First-principles data

- α-cristobalite SiO2(101) with 4.9 single silanols per nm², band of the bend of OH bonded to Hf and Si (the higher in wavenumber of 2 such; one mode per cell) at the reacting site after the step Ta-O-H* + HfCl4 → Ta-O-HfCl3* + HCl (earlier: TaCl5 binds at O-H and loses Cl as HCl, then H2O replaces the grafted group's Cl with OH, releasing HCl (four times)), 1.6 nm² cell: rev-vdW-DF2 (remark: such values missed their lab check in r2SCAN+rVV10; the product may have lower forms) harmonic frequency 1037 cm^-1